Computed values

[r²SCAN shifted to the HSE06 gap] rhombohedral RbSn₂(PO₄)₃ [R3̄]: onset of direct absorption at 1 per μm = 6.43 eV, computed onset above band gap = 0.72 eV, onset of direct absorption at 10 per μm = 6.92 eV, direct absorption at 589 nm = 0.00 per μm, efficiency of an ideal solar cell 0.5 μm thick by direct absorption = 0.0 %
[r²SCAN+U+rVV10 shifted to the HSE06 gap] monoclinic VCl₃·6H₂O [P2₁/c]: onset of direct absorption at 1 per μm = 3.56 eV, computed onset above band gap = 0.14 eV, onset of direct absorption at 10 per μm = 6.17 eV, direct absorption at 589 nm = 0.00 per μm, efficiency of an ideal solar cell 0.5 μm thick by direct absorption = 0.3 %
[r²SCAN+rVV10 shifted to the HSE06 gap] K2NaSmCl6 [P21/c] (remark: 4f levels left out): onset of direct absorption at 1 per μm = 6.73 eV, computed onset above band gap = 0.05 eV, onset of direct absorption at 10 per μm = 6.81 eV, direct absorption at 589 nm = 0.00 per μm, efficiency of an ideal solar cell 0.5 μm thick by direct absorption = 0.0 %
[r²SCAN+rVV10 shifted to the HSE06 gap] monoclinic AlPoBr [P2₁/c]: onset of direct absorption at 1 per μm = 3.14 eV, computed onset above band gap = 0.08 eV, onset of direct absorption at 10 per μm = 3.52 eV, direct absorption at 589 nm = 0.00 per μm, efficiency of an ideal solar cell 0.5 μm thick by direct absorption = 3.2 %